{"compound": "the fcc Ir(111) / 3.5 O atoms per nm² / fcc Ir(111) junction", "system": "listed from the bottom up, close-packed rows parallel, the two leads aligned", "method": "LAK + Landauer transport", "remark": "the same calculation in r2SCAN missed its lab check on sharp joins of pure metals; an idealized interface", "specific resistance [fΩ m²]": 0.287, "mean electron reflection probability [%]": 34.8, "Landauer conductance per area [×10¹⁵ S/m²]": 1.213}
{"compound": "fcc Ir(111) / Ti-terminated C49 TiSi2(010) junction", "system": "listed from the bottom up, matched at 12:6 surface cells, strained by up to 2.1%, each crystal's close-packed rows turned from the last one's by 14°", "method": "r2SCAN + Landauer transport", "remark": "this method missed its lab check on sharp joins of pure metals; an idealized interface; may not be converged", "specific resistance [fΩ m²]": 7.38, "mean electron reflection probability (incident from the lower Ir) [%]": 94.8, "mean electron reflection probability (incident from the upper TiSi2) [%]": 53.6, "Landauer conductance per area [×10¹⁵ S/m²]": 0.1006}
{"compound": "Σ13 (0001) twist grain boundary in hcp Ru", "method": "PBEsol + Landauer transport", "remark": "the same calculation in r2SCAN missed its lab check", "specific resistance [fΩ m²]": 0.611, "mean electron reflection probability [%]": 50.6, "Landauer conductance per area [×10¹⁵ S/m²]": 0.8278}
{"compound": "Σ31 (651)[-111] symmetric tilt grain boundary in fcc Rh", "method": "PBEsol + Landauer transport", "remark": "the same calculation in r2SCAN missed its lab check", "specific resistance [fΩ m²]": 0.336, "mean electron reflection probability [%]": 43.6, "Landauer conductance per area [×10¹⁵ S/m²]": 1.299}
{"compound": "the hcp Ru(0001) / 3 atomic planes of O-terminated rutile RuO2(100) / hcp Ru(0001) junction", "system": "listed from the bottom up, matched at 12:5:12 surface cells, strained by up to 3%, close-packed rows parallel", "method": "PBEsol + Landauer transport", "remark": "the same calculation in r2SCAN missed its lab check on sharp joins of pure metals; an idealized interface; a layer is distorted or partly rebuilt; a lower structure may exist", "specific resistance [fΩ m²]": 1.05, "mean electron reflection probability [%]": 64.2, "Landauer conductance per area [×10¹⁵ S/m²]": 0.6095}
{"compound": "Σ27 (115)[1-10] symmetric tilt grain boundary in fcc Al", "method": "PBEsol + Landauer transport", "remark": "the same calculation in r2SCAN missed its lab check", "specific resistance [fΩ m²]": 0.252, "mean electron reflection probability [%]": 27.9, "Landauer conductance per area [×10¹⁵ S/m²]": 1.105}
{"compound": "Σ17 (410)[001] symmetric tilt grain boundary in rock-salt TaC", "method": "PBEsol + Landauer transport", "remark": "the same calculation in r2SCAN missed its lab check on pure metals' clean boundaries", "specific resistance [fΩ m²]": 3.80, "mean electron reflection probability [%]": 79.0, "Landauer conductance per area [×10¹⁵ S/m²]": 0.2080}
{"compound": "the Σ97 (978)[11-2] symmetric tilt grain boundary in bcc Mo", "method": "LAK + Landauer transport", "remark": "the same calculation in r2SCAN missed its lab check", "specific resistance [fΩ m²]": 0.823, "mean electron reflection probability [%]": 48.8, "Landauer conductance per area [×10¹⁵ S/m²]": 0.5937}
{"compound": "asymmetric 48.6° grain boundary (2 -5 0)/(-14 -1 8) (Σ87) in L12 Al3Sc", "method": "r2SCAN + Landauer transport", "remark": "this method missed its lab check on pure metals' clean boundaries", "specific resistance [fΩ m²]": 1.88, "mean electron reflection probability [%]": 52.1, "Landauer conductance per area [×10¹⁵ S/m²]": 0.2767}
{"compound": "the bcc W(110) / 7 atomic planes of N-terminated rock-salt TiN(111) / bcc Mo(110) junction", "system": "listed from the bottom up, matched at 10:9:10 surface cells, strained by up to 1.1%, close-packed rows parallel", "method": "PBEsol + spin-orbit coupling + Landauer transport", "remark": "the same calculation in r2SCAN missed its lab check on sharp joins of pure metals; an idealized interface", "specific resistance [fΩ m²]": 2.74, "mean electron reflection probability (incident from the lower W) [%]": 65.4, "mean electron reflection probability (incident from the upper Mo) [%]": 77.6, "Landauer conductance per area [×10¹⁵ S/m²]": 0.2612}
{"compound": "the bcc W(110) / 15.8 O atoms per nm² / bcc W(110) junction", "system": "listed from the bottom up, close-packed rows parallel", "method": "r2SCAN + Landauer transport", "remark": "this method missed its lab check on sharp joins of pure metals; an idealized interface", "specific resistance [fΩ m²]": 5.19, "mean electron reflection probability [%]": 80.6, "Landauer conductance per area [×10¹⁵ S/m²]": 0.1552}
{"compound": "Σ7 (321)[-111] symmetric tilt grain boundary in CsCl-type RuAl", "method": "r2SCAN + Landauer transport", "remark": "this method missed its lab check on pure metals' clean boundaries", "specific resistance [fΩ m²]": 1.12, "mean electron reflection probability [%]": 60.5, "Landauer conductance per area [×10¹⁵ S/m²]": 0.5407}
{"compound": "the asymmetric 48.6° grain boundary (2 -5 0)/(-14 -1 8) (Σ87) in CsCl-type NiAl", "method": "PBEsol + Landauer transport", "remark": "the same calculation in r2SCAN missed its lab check on pure metals' clean boundaries", "specific resistance [fΩ m²]": 0.684, "mean electron reflection probability (incident from the (2 -5 0) grain) [%]": 40.6, "mean electron reflection probability (incident from the (-14 -1 8) grain) [%]": 41.5, "Landauer conductance per area [×10¹⁵ S/m²]": 0.5998}